Computed values

interstitial Ni in amorphous SiO$_{2}$, in charge state +1, mean value across supercells by PBEsol on r2SCAN geometries (remark: the same calculation in r2SCAN missed its lab check; a learned potential made the glass) → barrier to migrate 10 Å from its lowest site 0.87 eV
pristine Mo(110), C atom (in C5H4; bonded to 2 C, and to 2 Mo of the surface) of the adsorbed product of the step C5H5* → C5H4* + H* (earlier: Cp is adsorbed alone), coverage 0.89 × 10¹⁴ cm⁻² by r2SCAN ΔSCF on r2SCAN+rVV10 geometries (remark: its lab check passed, but had no case like this; the product may have lower forms) → core-level C 1s binding energy (from the Fermi level, calibrated to one measured line) 283.87 eV
amorphous SiO$_{2}$ with a methylated surface, used as a model of SiOCH, having 2.8 Si-CH$_{3}$ and 1.4 OH per square nanometer, reaction O-H* + TiCl4 → O-TiCl3* + HCl, 1.45 nm² surface unit cell by rev-vdW-DF2//r2SCAN+rVV10 (remark: r2SCAN+rVV10 missed its lab check on barriers; one patch of a glass that a learned potential made; the slab may have a lower form) → activation barrier (from the adsorbed state) 0.50 eV, transition-state energy (relative to the separated reactants) 0.06 eV
amorphous oxide with a metal composition of In:Ga:Zn = 3:2:1, In atom (neighbours O at 2.03, 2.07, 2.11 and 2.17 Å; nearest metal Ga at 3.24 Å; 4.17 Å from the defect) at an O vacancy (charge +1; the missing O was bonded to 1 In, 2 Ga and 1 Zn; nearest metals In at 2.0 Å, Ga at 2.0 Å, Zn at 2.5 Å, Ga at 2.5 Å and Ga at 3.5 Å) by LAK on r2SCAN geometries (remark: not checked against measurements; a learned potential made the glass; the isotropic part lacks core polarization; this form is never the stable one in HSE06) → isotropic ¹¹⁵In hyperfine coupling -45.0 MHz, principal ¹¹⁵In hyperfine value (smallest in size) -43.0 MHz, principal ¹¹⁵In hyperfine value (middle in size) -45.5 MHz, principal ¹¹⁵In hyperfine value (largest in size) -46.5 MHz
gaseous AgCp, name: (cyclopentadienyl)silver by binary-encounter-Bethe (BEB) theory on Hartree-Fock orbitals with an ωB97M-V threshold (remark: not checked against measurements; Hartree-Fock's electronic state may differ from DFT's) → peak total electron-impact ionization cross section 17.1 Å², electron energy at the peak of the ionization cross section 72 eV
monoclinic zirconium(IV) oxide, V$_\text{O}$–Mg$_\text{Zr}$ center, minimum-energy configuration at every charge state by DD-r2SCAN (remark: a doubtful electronic state; its two charges lie on unlike sites or axes; not checked against measurements) → transition level above valence band (-1/-2) 5.39 eV, pressure coefficient of the transition level's height above the valence band (-1/-2) 5 meV/GPa, pressure coefficient of the transition level's depth below the conduction band (-1/-2) -3 meV/GPa
polar AbA BcB configuration of parallel bilayer MoS$_{2}$, notation starts at the bottom, capitals mark anions, charge added by symmetric dual gating, carriers thermalized at 300 K, structure kept fixed by LDA (remark: not checked against measurements) → share of the carriers on layer 1 from the bottom with 0.3×10¹³ electrons per cm² 0.62, share of the carriers on layer 2 from the bottom with 0.3×10¹³ electrons per cm² 0.38, share of the carriers on layer 1 from the bottom with 1×10¹³ electrons per cm² 0.61, share of the carriers on layer 2 from the bottom with 1×10¹³ electrons per cm² 0.39, share of the carriers on layer 1 from the bottom with 3×10¹³ electrons per cm² 0.59, share of the carriers on layer 2 from the bottom with 3×10¹³ electrons per cm² 0.41
monoclinic (P21/c) ZrO$_{2}$ with Gd on 12.5% and Ti on 6.25% of cation sites and compensating vacancies on 3.12% of O sites, relaxed lattice parameters and positions (zero stress), one Zr$_{26}$Gd$_{4}$Ti$_{2}$O$_{62}$ SQS, no configurational averaging by HSE06 on r2SCAN+rVV10 geometries (remark: not checked against measurements; the polar phase is strongly distorted; 4f levels left out) → highest filled level relative to the polar Pca21 phase's (aligned at the anions) -0.03 eV, lowest empty level relative to the polar Pca21 phase's (aligned at the anions) 0.01 eV
aqueous cleavage of the Hf-N bond of Hf(NH2)3-NHHf(NH2)3 (a cluster model of a nitrogen-rich nitride of Hf) by H2O2 (keeping its O-O bond), 3 extra explicit H2O, [etchant] = 1 M, incoming ligand coordinates to the metal first by PBE0-D3(BJ)/SMD//B3LYP-D4 (remark: this method missed its lab check; includes the metal's uptake of water; the metal may hold too few waters; forms with a further bridge, which can be much lower, were left out) → Gibbs energy of the reactant complex relative to the separated reactants (25 °C) -321.3 kJ/mol, Gibbs energy of the first transition state relative to the separated reactants (Hf-O forms, 25 °C) -307.2 kJ/mol, Gibbs energy of the first intermediate relative to the separated reactants (with the bond whole and a new group other than water on the metal, 25 °C) -383.7 kJ/mol, Gibbs energy of the second transition state relative to the separated reactants (Hf-O forms, 25 °C) -358.3 kJ/mol, Gibbs energy of the second intermediate relative to the separated reactants (with the bond whole and a new group other than water on the metal, 25 °C) -459.4 kJ/mol, Gibbs energy of the product complex relative to the separated reactants (25 °C) -424.8 kJ/mol
intermediate in the aqueous cleavage of the Si-N bond of Si(OSiH3)2(OH)-NHSiH3 (a cluster model of silicon oxynitride) by HF with H3O⁺, 3 further explicit waters, etchant at 1 mol/L, its parts already together, associative path; at this point: adduct by B3LYP-D4/C-PCM → Si-N distance (bond to the leaving group) 1.968 Å, Si-F distance (new bond) 1.707 Å, angle between the new bond and the bond to the leaving group 178 degrees
amorphous InGaZnO4, O atom (neighbours Ga at 1.84 Å (which has 4 O), In at 2.09 Å (5 O), In at 2.13 Å (4 O); 2.38 Å from the defect) at an O vacancy (charge +1; the missing O was bonded to 2 In, 1 Ga and 1 Zn; nearest metals In at 1.8 Å, In at 2.1 Å, Ga at 2.1 Å, Zn at 2.7 Å and In at 3.1 Å) by LAK on r2SCAN geometries (remark: not checked against measurements; a learned potential made the glass) → isotropic ¹⁷O hyperfine coupling -70.0 MHz, principal ¹⁷O hyperfine value (smallest in size) -55.0 MHz, principal ¹⁷O hyperfine value (middle in size) -56.0 MHz, principal ¹⁷O hyperfine value (largest in size) -100 MHz
lutetium- and tantalum-codoped HfO$_{2}$, space group Pbcn (No. 60), cation-site fractions 12.5% Lu and 12.5% Ta, relaxed lattice parameters and positions (zero stress), one Hf$_{24}$Lu$_{4}$Ta$_{4}$O$_{64}$ SQS, no configurational averaging by r2SCAN (remark: not checked against measurements) → shortest edge of the pseudocubic cell 4.910 Å, middle edge of the pseudocubic cell 5.232 Å, longest edge of the pseudocubic cell 5.752 Å
OH* on O-precovered Ir(111), 7.8 O nm⁻², 1.03 nm² surface supercell by rev-vdW-DF2 → net Bader charge on the adsorbate -0.36 e, work function change on adsorption 0.06 eV, highest harmonic wavenumber of the adsorbate 3588 cm-1
atomic Cl adsorbed on Si-terminated IrSi(011) (axes b < a < c), 1.57 nm² surface supercell by optB88-vdW//rev-vdW-DF2 (remark: not checked against measurements) → mean formation energy per adsorbate (0.6 per nm², against Cl2(g)) -2.24 eV, mean formation energy per adsorbate (2.5 per nm², against Cl2(g)) -2.26 eV, mean formation energy per adsorbate (5.1 per nm², against Cl2(g)) -2.22 eV, mean formation energy per adsorbate (6.4 per nm², against Cl2(g)) -2.06 eV, mean formation energy per adsorbate (7.6 per nm², against Cl2(g)) -1.97 eV, mean formation energy per adsorbate (8.9 per nm², against Cl2(g)) -1.85 eV
H interstitial in 2:2:1 (In:Ga:Zn) amorphous In-Ga-Zn oxide, sample #8, 168 atoms by DD-PBE0 (remark: a learned potential made the glass; not checked against measurements) → transition level below conduction band (+1/-1, between each charge's most stable site, counting only the hydride at -1) -0.37 eV, transition level below conduction band (+1/-1, between each charge's most stable site) -0.20 eV
B2 AuMg [No. 221], no grain boundaries, completely diffuse surface scattering, orientation average by RPBE + a Boltzmann size-effect model (remark: not checked against measurements; its bulk resistivity comes from a calculation that missed its lab check) → square-wire resistivity at 295 K (5 nm wide) 24.2 μΩ cm, square-wire resistivity at 295 K (10 nm wide) 15.1 μΩ cm, square-wire resistivity at 295 K (20 nm wide) 10.4 μΩ cm, square-wire resistivity at 295 K (50 nm wide) 7.70 μΩ cm
adsorbed B$_{2}$H$_{6}$ on clean RuAl(110), coverage 1.00 per nm², reacted: split into B2H4 (on Ru) and 2 × H (on Ru), 3 B-H bonds opened by vdW-DF2 (remark: the same calculation in r2SCAN+rVV10 missed its lab check; other products may be lower) → reactive adsorption energy from the gas (negative if exothermic) -1.25 eV
a-CaSi$_{2}$, liquid-quenched, without atomic vibrations by PBEsol + Kubo-Greenwood (remark: the same calculation in r2SCAN missed its lab check on glasses; the true value may be far higher, owing to localization; such Si-rich glasses come out far too low; functionals differ widely on it; a learned potential made the glass) → residual resistivity 646 μΩ cm
Si$_{0.5}$Ge$_{0.5}$(001)-2×1 with Cl surface coverage, in-plane lattice constant fixed to that of Si (ε = −2.0%), reaction H(g) + Cl* → HCl(g) (abstraction by a radical) at a surface Si atom, surface cell area 2.36 nm² by HSE06-D3(BJ)//r2SCAN+rVV10 with a CCSD(T) cluster correction (remark: not checked against measurements; one random arrangement of the alloy) → adsorption energy before reaction (negative if bound) 0.00 eV, reaction energy (from the separated reactants to the separated products) -0.36 eV, reaction energy (from the separated reactants to the adsorbed products, before desorption) -0.61 eV, desorption energy of the gaseous product 0.25 eV
gaseous RhF(OH)⁻, triplet, anion of: fluoro(hydroxo)rhodium by r2SCAN-D4//ωB97X-D3(BJ) (remark: the singlet is spin-contaminated, so the true gap is probably about twice this) → electronic energy of the singlet relative to the triplet 0.45 eV
the gas-phase reaction TaCl2(NH2)3 → TaCl(NH2)3 + Cl by PBE0-D3(BJ) → Ta-Cl distance to the leaving ligand in the reactant 2.350 Å, total Wiberg-Mayer bond order to the leaving ligand 0.84, relaxed force constant of the bond that breaks 185 N/m, Bader charge on the leaving ligand in the reactant -0.63 e, electronic dissociation energy to unrelaxed fragments 510 kJ/mol
tetragonal Cu$_{2}$Sc [No. 139], DFT-r2SCAN optimised crystal structure by r2SCAN → mean Fermi velocity 6.29 ×10⁵ m/s
elementary step HCO* + * → CO* + H* on W(110) by r2SCAN+rVV10//rev-vdW-DF2 (remark: the same calculation in rev-vdW-DF2 missed its lab check) → activation barrier from the adsorbed reactant 0.94 eV
electron-induced heterolytic cleavage COBr$_{2}$ → COBr⁺ + Br⁻ in the gas phase by ωB97M-V//ωB97X-D3(BJ) (remark: not checked against measurements) → thermochemical threshold energy at 0 K 7.38 eV